Q: What does AM05 give for ordered Hf0.5Ti0.5O2 [Pmc2_1, orthorhombic] (+1.5% biaxial strain in the (100) plane)?
A: The calculated electronic band gap is 2.6 eV.
Experimentally, Hf0.5Ti0.5O2 (orthorhombic, Pbcn) has an optical gap of 3.42 eV (nanostructure, nanocrystalline sputtered film, allowed indirect transition, optical transmission).

Task: estimate the DFT (r2SCAN) result for H4MnO2Br2 [C2/m] (+2% uniaxial strain along [010]) (remark: not the ground state).
Answer: maximum atom-resolved spin moment 4.545 Bohr magnetons, energy difference ΔE with respect to the unstrained lattice 0.270 meV atom⁻¹ and σ_uniaxial (tensile > 0) 0.398 GPa

Task: estimate the DFT (PBE) result for B1 indium(III) nitride (on the lattice of HfN).
Answer: calculated min. direct gap 1.941 eV
In the lab, unstrained InN (P63mc) shows a band gap of 0.68 eV (300 K, direct).

Task: estimate the DFT (PBEsol) result for YScGaN3 [Imm2, orthorhombic].
Answer: average volume per atom 12 A^3/atom

Q: What does DFT (PBE) give for a 2D slab of CoNbS4 (+1.5% uniaxial strain along a shortest lattice vector, other dimensions held)?
A: The nearest-neighbor distance averaged over all atoms is 2.334 Å, the thickness excluding van der Waals radii is 3.043 Å, the distance from sulfur to the closest atom in its first coordination shell is 2.314 Å and the longest S bond length in the first coordination shell is 2.470 Å.

Q: What does hybrid DFT (HSE06) give for Pb3HfTi2O9 [P-3m1, trigonal]?
A: The calculated min. direct gap is 3.514 eV.

Q: What does PET-MAD-S 1.6 (machine-learned potential) give for a sheet of GaS (+4.5% biaxial strain in its plane)?
A: The energy difference ΔE with respect to the unstrained lattice is 36.89 meV atom⁻¹ and the mean in-plane 2D stress (positive = tensile) is 4.194 N/m.

Q: What does GFN1-xTB (tight binding) give for ordered Si0.5Sn0.5 [Fm-3m, cubic] (-0.75% biaxial strain in the (001) plane)?
A: The energy difference ΔE with respect to the unstrained lattice is 2.043 meV atom⁻¹ and the mean biaxial stress (tension positive) is -2.326 GPa.

Q: What does PBE+D3(BJ) give for MoW3S8 [Imm2] (-0.8% biaxial strain in the (001) plane)?
A: The longest Mo bond length in the first coordination shell is 2.408 Å and the strain perpendicular to the (001) plane is 0.210 %.

Q: What does DFT (PBEsol) give for Ta2Al3C4 [P63/mmc] (-2% biaxial strain in the (11-20) plane)?
A: The DOS near EF (about ±0.4 eV) is 0.135 states/eV per atom, the energy difference ΔE with respect to the unstrained lattice is 12.02 meV atom⁻¹ and the mean biaxial stress (tension positive) is -8.749 GPa.

Q: What does DFT (r2SCAN) give for Si2CGe [I-42d, tetragonal] (+2% biaxial strain in the (001) plane, other dimensions held)?
A: The lowest optical phonon frequency at Γ (imaginary shown as negative) is 164.4 cm-1.

Q: What does DFT (r2SCAN) give for ordered In0.25Sc0.75N [Pmm2, orthorhombic] (+2% biaxial strain in the (001) plane) (remark: doubtful)?
A: The me* is 0.78 m_0.

Task: estimate the DFT (PBE) result for beta-TaNO (-3.6% uniaxial strain along [001]).
Answer: lowest optical phonon frequency at Γ (imaginary shown as negative) 122.2 cm-1

Q: What does DFT (PBEsol) give for MgSn2Cd2S5 [Imm2, orthorhombic]?
A: The longest S bond length in the first coordination shell is 2.880 Å.

Task: estimate the DFT (PBE) result for K6NaCrAs4 [Pmn21].
Answer: lattice parameter a 10.46 Å, b-axis length 9.237 Å and c 7.951 Å

Task: estimate the DFT (r2SCAN) result for a 2D slab of Mn2SbPSe6 (remark: not the ground state; doubtful).
Answer: vacuum work function 4.7 eV